DFT results

According to r2SCAN+rVV10, Cu(AsF₆)₂ [P1̄] has a magnetic moment of 0.0 Bohr magnetons per atom.